Simulation summary

We ran HSE06 on the TeF₄(103) surface (P2₁2₁2₁) (top layer half a plane of F, then F (out of TeF₃), half a plane of Te₂F₂, TeF₂ (out of TeF₃), 2 F, 2 F, half a plane of F and 2 F, from the bulk band edges) and found that its valence band maximum below the vacuum level is 9.16 eV.